Task: estimate the HSE06-D3(BJ)//r²SCAN+rVV10 result for the reaction O-H* + RuO4 → O-RuO3(OH)* at a full inhibitor layer of 2,2,6,6-tetramethyl-3,5-heptanedione (enol) (bound by Hthd + OH* → C11H19O2* + H2O; 1.4 per nm²) on OH-terminated amorphous SiO2 (4.1 OH nm⁻²) (in-plane cell area 1.45 nm²) (remark: not checked against measurements; one patch of a glass that a learned potential made; the reference layer relaxed to a lower form; the slab has a lower form).
Answer: transition-state energy referenced to the reactants at infinite separation 1.20 eV, activation energy from the adsorbed state 1.67 eV, increase in TS energy caused by the inhibitor, relative to the uninhibited surface, each at its best site 0.39 eV and reaction energy from the separated reactants to the adsorbed products 0.76 eV

Task: estimate the rev-vdW-DF2//r²SCAN+rVV10 result for the reaction Hf(MeCp)2Me(OMe) → C14H19HfO* + H* (by C-H scission; Hf(MeCp)2Me(OMe) = methoxo(methyl)bis(methylcyclopentadienyl)hafnium) at a full inhibitor layer of pyridine (bound by pyridine → C5H4N* + ½ H2; 4.7 per nm²) on clean W(110) (in-plane cell area 1.48 nm²) (remark: not checked against measurements; the inhibitors move aside, over an unknown barrier).
Answer: transition-state energy referenced to the reactants at infinite separation 2.16 eV, activation energy from the adsorbed state 2.76 eV and increase in TS energy caused by the inhibitor, relative to the uninhibited surface, each at its best site 4.56 eV

Task: estimate the rev-vdW-DF2//r²SCAN+rVV10 result for the reaction TaCl5 → TaCl4* + Cl* at a full inhibitor layer of aniline (bound by aniline → C6H6N* + ½ H2; 1.9 per nm²), less one molecule per cell, on clean Ru(0001) (in-plane cell area 1.57 nm²) (remark: not checked against measurements).
Answer: transition-state energy referenced to the reactants at infinite separation -3.23 eV, activation energy from the adsorbed state 0.33 eV, increase in TS energy caused by the inhibitor, relative to the uninhibited surface, each at its best site 0.11 eV and reaction energy from the separated reactants to the adsorbed products -4.08 eV

Task: estimate the rev-vdW-DF2//r²SCAN+rVV10 result for the reaction O-H* + Ru(tmm)(CO)3 → O-Ru(CO)3(tmm·H)* (Ru(tmm)(CO)3 = tricarbonyl(trimethylenemethane)ruthenium) at a full inhibitor layer of (dimethylamino)trimethylsilane (bound by SiMe3(NMe2) + H* → SiC3H9* + C2H7N; 3.4 per nm²), less one molecule per cell, on OH-terminated amorphous InGaZnO4 (6.9 OH nm⁻²) (in-plane cell area 1.16 nm²) (remark: not checked against measurements; from a constrained structure, not a true saddle; one patch of a glass that a learned potential made; the slab has a lower form; the true top may be higher).
Answer: transition-state energy referenced to the reactants at infinite separation 1.56 eV, activation energy from the adsorbed state 2.04 eV and increase in TS energy caused by the inhibitor, relative to the uninhibited surface, each at its best site 1.17 eV

Q: What does optB88-vdW//r²SCAN+rVV10 give for the reaction [C2H5O]* + Mo(CO)6 → [C2H5O]Mo(CO)5* + CO at a full inhibitor layer of ethanol (bound by EtOH + OH* → C2H5O* + H2O; 5.4 per nm²) on OH-terminated amorphous Al2O3 (7.2 OH nm⁻²) (in-plane cell area 1.11 nm²) (remark: not checked against measurements; one patch of a glass that a learned potential made; the slab has a lower form)?
A: The transition-state energy referenced to the reactants at infinite separation is 0.95 eV, the activation energy from the adsorbed state is 1.71 eV, the reaction energy from the separated reactants to the adsorbed products is 0.98 eV and the reaction energy to the fully separated products, referenced to the separated reactants is 1.00 eV.

Q: What does r²SCAN on r²SCAN+rVV10 geometries give for the reaction Si-N + NH3 → Si-NH2 + H-N of one molecule with one Si-N bond in a-SiN:H with 20 at.% H (Si44N62H26 model) (attack on Si bonded to 4 N, cleaving one typical 1.71 Å bond to N that links 3 Si, at 111° and 131° to that bond) (remark: barely checked against measurements; the glass is a bond-switching model; probably about 0.2 eV too low, to judge by coupled cluster on molecules; the attacked bond doesn't fully break)?
A: The TS energy (relative to the isolated molecule and bare glass) is 3.65 eV and the energy barrier relative to the most stable pre-reaction complex at the bond is 2.36 eV.

Task: estimate the HSE06-D3(BJ)//r²SCAN+rVV10 result for the reaction O-[C3H9Si]* + MoCl5 → O-MoCl4* + [C3H9Si]Cl at a full inhibitor layer of (dimethylamino)trimethylsilane (bound by SiMe3(NMe2) + H* → SiC3H9* + C2H7N; 2.0 per nm²) on β-Si3N4(0001) surface terminated with 6.0 OH nm⁻² and 6.0 NH nm⁻² (in-plane cell area 1.50 nm²) (remark: not checked against measurements; from a constrained structure, not a true saddle; its electronic state is in doubt; the slab has a lower form).
Answer: transition-state energy referenced to the reactants at infinite separation 2.07 eV and activation energy from the adsorbed state 2.65 eV

Task: estimate the r²SCAN on r²SCAN+rVV10 geometries result for the reaction Si-CH3 + H2O → Si-OH + CH4 of one molecule with one Si-CH3 bond in a-SiCN:H with 39 at.% H (modeled as Si36N22C28H54) (scission of a representative 1.87 Å bond, with 2 N and 2 C around the attacked silicon and 3 H and 1 Si around the leaving carbon, whose other bonds lie 110°, 111° and 113° from it) (remark: barely checked against measurements; the glass is a bond-switching model; probably about 0.2 eV too low, to judge by coupled cluster on molecules).
Answer: TS energy (relative to the isolated molecule and bare glass) 2.05 eV and energy barrier relative to the most stable pre-reaction complex at the bond 2.53 eV

Q: What does rev-vdW-DF2//r²SCAN+rVV10 give for the reaction O-H* + MoCl5 → O-MoCl4* + HCl at a full inhibitor layer of (dimethylamino)trimethylsilane (bound by SiMe3(NMe2) + H* → SiC3H9* + C2H7N; 2.5 per nm²) on amorphous HfO2 with 6.7 OH per nm² (1.19 nm² cell) (remark: not checked against measurements; from a constrained structure, not a true saddle; one patch of a glass that a learned potential made)?
A: The transition-state energy referenced to the reactants at infinite separation is 0.11 eV, the activation energy from the adsorbed state is 0.71 eV and the increase in TS energy caused by the inhibitor, relative to the uninhibited surface, each at its best site is 1.74 eV.

Task: estimate the optB88-vdW//r²SCAN+rVV10 result for the reaction [C4H9S]* + Mo(MeCp)(CO)2(NO) → [C4H9S]Mo(MeCp)(CO)(NO)* + CO (Mo(MeCp)(CO)2(NO) = dicarbonyl(methylcyclopentadienyl)(nitrosyl)molybdenum) at a full inhibitor layer of butanethiol (bound by BuSH → C4H9S* + ½ H2; 5.6 per nm²) on pristine (100) surface of TiN (in-plane cell area 1.78 nm²) (remark: not checked against measurements; from a constrained structure, not a true saddle; the reference layer relaxed to a lower form).
Answer: transition-state energy referenced to the reactants at infinite separation 3.86 eV

Task: estimate the optB88-vdW//r²SCAN+rVV10 result for the reaction Ru(dmbd)(CO)3 → Ru(dmbd)(CO)2* + CO* (Ru(dmbd)(CO)3 = tricarbonyl(2,3-dimethylbutadiene)ruthenium) at a full inhibitor layer of butanethiol (bound by BuSH → C4H9S* + ½ H2; 6.1 per nm²) on clean Cu(111) (in-plane cell area 1.48 nm²) (remark: not checked against measurements; a surface atom is drawn up, over an unknown barrier; from a constrained structure, not a true saddle).
Answer: transition-state energy referenced to the reactants at infinite separation 3.77 eV and activation energy from the adsorbed state 4.35 eV

Q: What does ωB97M-V//r²SCAN+rVV10 give for the reaction O-H* + Ru(tmm)(CO)3 → O-Ru(CO)3(tmm·H)* (Ru(tmm)(CO)3 = tricarbonyl(trimethylenemethane)ruthenium) at a full inhibitor layer of acetylacetone (enol) (bound by Hacac + OH* → C5H7O2* + H2O; 3.1 per nm²) on amorphous Ta2O5 with 4.7 OH per nm² (1.27 nm² cell) (remark: not checked against measurements; one patch of a glass that a learned potential made; the slab has a lower form)?
A: The transition-state energy referenced to the reactants at infinite separation is 1.21 eV, the activation energy from the adsorbed state is 1.97 eV, the increase in TS energy caused by the inhibitor, relative to the uninhibited surface, each at its best site is 0.96 eV and the reaction energy from the separated reactants to the adsorbed products is -0.07 eV.

Q: What does rev-vdW-DF2 on r²SCAN+rVV10 geometries give for the reaction Si-O + HF → Si-F + H-O of one molecule with one Si-O bond in non-crystalline silicon oxycarbide containing 9 atom % C but no H (simulation cell Si42C10O64) (at one 1.68 Å bond selected for a low product energy, attacked Si coordinated by 3 O and 1 C, leaving O by 2 Si, Si–O–Si angle 125°) (remark: barely checked against measurements; the glass is a bond-switching model; probably about 0.2 eV too low, to judge by coupled cluster on molecules)?
A: The TS energy (relative to the isolated molecule and bare glass) is 0.10 eV and the energy barrier relative to the most stable pre-reaction complex at the bond is 0.48 eV.

Task: estimate the optB88-vdW//r²SCAN+rVV10 result for the reaction O-H* + Ru(tmm)(CO)3 → O-Ru(CO)3(tmm·H)* (Ru(tmm)(CO)3 = tricarbonyl(trimethylenemethane)ruthenium) at a full inhibitor layer of butanal (bound by butanal + H* → C4H9O*; 3.0 per nm²) on hydroxylated monoclinic ZrO2(-111), with 4.5 bridging OH per nm² (1.33 nm² cell) (remark: not checked against measurements; from a constrained structure, not a true saddle; the true top may be higher).
Answer: transition-state energy referenced to the reactants at infinite separation 0.80 eV, activation energy from the adsorbed state 1.56 eV and increase in TS energy caused by the inhibitor, relative to the uninhibited surface, each at its best site 0.68 eV

Task: estimate the optB88-vdW//r²SCAN+rVV10 result for the reaction N-H* + BCl3 → N-BCl2* + HCl on amorphous Si2N2O substrate exposing 1.7 NH2, 3.4 OH and 3.4 NH sites per square nanometer (in-plane cell area 1.18 nm²) (remark: r2SCAN+rVV10 missed its lab check on barriers; its edge-sharing tetrahedra may be unusually reactive; one patch of a glass that a learned potential made; the slab has a lower form).
Answer: transition-state energy referenced to the reactants at infinite separation -0.80 eV

Task: estimate the PBE0-D3(BJ) on r²SCAN+rVV10 geometries result for the reaction B-O + H2 → B-H + H-O of one molecule with one B-O bond in borophosphosilicate glass (BPSG) with 3 B and 2 P atoms per 14 Si atoms (Si28B6P4O75 cell) (at one 1.35 Å bond chosen for a low-energy saddle point, where the B under attack has 3 O neighbours and the leaving O has 1 B and 1 Si, its other bond lying at 134° to this one) (remark: barely checked against measurements; the glass is a bond-switching model; probably about 0.2 eV too low, to judge by coupled cluster on molecules; the highest of 2 saddles; the attacked bond doesn't fully break).
Answer: TS energy (relative to the isolated molecule and bare glass) 0.83 eV and energy barrier relative to the most stable pre-reaction complex at the bond 0.69 eV

Task: estimate the r²SCAN+rVV10 result for the reaction Si-O + HF → Si-F + H-O of one molecule with one Si-O bond in a-MgSiO3 (minimum over the sampled bonds of this type) (remark: barely checked against measurements; a learned potential made the glass; probably about 0.2 eV too low, to judge by coupled cluster on molecules; the search is unsure in glasses with a metal; the molecule may have easier ways to react; the attacked bond doesn't fully break).
Answer: TS energy (relative to the isolated molecule and bare glass) -0.32 eV

Task: estimate the r²SCAN+rVV10 result for the reaction GaMe3 → C3H8Ga* + H* (by C-H scission; GaMe3 = trimethylgallium) at a full inhibitor layer of (dimethylamino)trimethylsilane (bound by SiMe3(NMe2) → SiC5H14N* + ½ H2; 2.0 per nm²) on clean Mo(110) (in-plane cell area 1.54 nm²) (remark: not checked against measurements; other bonds change too; the inhibitors move aside, over an unknown barrier; the top may be a constrained point on the way into the layer).
Answer: transition-state energy referenced to the reactants at infinite separation 0.17 eV and increase in TS energy caused by the inhibitor, relative to the uninhibited surface, each at its best site 1.67 eV